First-principles data

interstitial H in amorphous In-Zn oxide (In:Zn = 1:3), 28 sampled sites that can trap electrons, Fermi level at the conduction band minimum by HSE (remark: a learned potential made the glass) => fraction of sites with thermodynamically stable charge state +1 100 %
interstitial H in amorphous In-Ga-Zn oxide (In:Ga:Zn = 1:3:6), 32 sampled sites that can trap electrons, Fermi level at the conduction band minimum by HISS (remark: a learned potential made the glass) => fraction of sites with thermodynamically stable charge state +1 69 %, fraction of sites with thermodynamically stable charge state -1 31 %
H_O defect, a single H in place of O, in a-InGaZnO4, 45 sampled sites that can trap electrons, Fermi level at the conduction band minimum by HSE06 (relaxed in HSE06) (remark: a learned potential made the glass; not checked against measurements) => fraction of sites with thermodynamically stable charge state +1 100 %
interstitial H in non-crystalline In-Zn oxide of metal ratio In:Zn = 5:1, 28 sampled sites that can trap electrons, Fermi level at the conduction band minimum by HISS (remark: a learned potential made the glass) => fraction of sites with thermodynamically stable charge state +1 100 %